Simulation summary

Q: What does PET-OMat-S (machine-learned potential) give for a Ta(Zr) center in C15 ZrMo2 (1 of 8 replaced)?
A: The energy of substitution is 0.44 eV.

Q: What does PBEsol give for the alpha-quartz silicon dioxide (0001) surface (9.1 Å thin film)?
A: The film thickness measured between the outermost atomic centers is 8.180 Å.

Task: estimate the r2SCAN result for a V(Sr)× center in Al1 Si1 Sr1 [P-6m2, no. 187] (calculated in a cell of 24 atoms).
Answer: electronic density of states near the Fermi level (within about 0.4 eV) 0.331 states/eV per atom

Q: What does PBEsol give for a Pd(Rh) center in Rh1 Zr2 [I4/mcm, no. 140] (1 of 8 replaced)?
A: The electronic density of states near the Fermi level (within about 0.4 eV) is 1.235 states/eV per atom.